- BaMgAsH (P3m1, no. 156): r²SCAN+D3(BJ) average ε_∞ 7.185, isotropically averaged refractive index n(λ → ∞) 2.680, optical birefringence (extraordinary minus ordinary) -0.092
- calcium titanate-type magnesium aluminate, +1.5% uniaxial strain along [100]: r²SCAN+D3(BJ)-ATM average ε_∞ 3.102, isotropically averaged refractive index n(λ → ∞) 1.761; vs observed: unstrained MgAl2O4 (Fd-3m): electronic permittivity 2.95 (square of refractive index, labelled sodium D line), refractive index 1.72 (mean index)
- Al3InAs4 (P-43m), at 3 GPa: BLYP (remark: doubtful) average ε_∞ 10.47, isotropically averaged refractive index n(λ → ∞) 3.236
- cesium lead bromide (CsPbBr₃) (I4/mcm, no. 140): GGA-PBEsol average ε_∞ 4.649, isotropically averaged refractive index n(λ → ∞) 2.156
- MgCu₂SiSe₄ (Pmn2₁, no. 31), +2.4% uniaxial strain along [010], other dimensions held: GGA-PBEsol (remark: doubtful) average ε_∞ 8.489, isotropically averaged refractive index n(λ → ∞) 2.913
- CsIn₂ClBr₂ (I4/mmm, no. 139): r²SCAN (remark: doubtful: two programs disagree under PBEsol) average ε_∞ 4.112, isotropically averaged refractive index n(λ → ∞) 2.028
- cesium tin chloride (CsSnCl₃) (I4/mcm, no. 140): GGA-PBEsol (remark: doubtful) average ε_∞ 5.361, isotropically averaged refractive index n(λ → ∞) 2.315
- La5LiS8 (I-4): r²SCAN average ε_∞ 6.888, isotropically averaged refractive index n(λ → ∞) 2.624, optical birefringence (extraordinary minus ordinary) 0.024
- MgCd3S2Se2 (R3m), at 6 GPa: r²SCAN+D3(BJ)-ATM average ε_∞ 5.432, isotropically averaged refractive index n(λ → ∞) 2.331
- CaGeSe₂ (Pm, no. 6): GGA-PBEsol (remark: doubtful) average ε_∞ 14.67, isotropically averaged refractive index n(λ → ∞) 3.830
- YAl₃N₄ (yttrium aluminum nitride) (I-42m, no. 121): EV93 average ε_∞ 5.403, isotropically averaged refractive index n(λ → ∞) 2.324, optical birefringence (extraordinary minus ordinary) 0.013
- Ba₂Y₂AgAuSe₂Te₄ (Amm2, no. 38): r²SCAN average ε_∞ 7.884, isotropically averaged refractive index n(λ → ∞) 2.808
- MgY₂SiO₆ (R-3, no. 148): GGA-PBEsol average ε_∞ 4.227, isotropically averaged refractive index n(λ → ∞) 2.056, optical birefringence (extraordinary minus ordinary) -0.043
- K3Ag3Sb2 (R-3m): GGA-PBEsol (remark: doubtful) average ε_∞ 9.408, isotropically averaged refractive index n(λ → ∞) 3.067
- indium arsenate (InAsO₄) (I4₁/a, no. 88): AK13 average ε_∞ 3.841, isotropically averaged refractive index n(λ → ∞) 1.960
- NaCd2GaSeS3 (Cm): GGA-PBEsol average ε_∞ 5.728, isotropically averaged refractive index n(λ → ∞) 2.393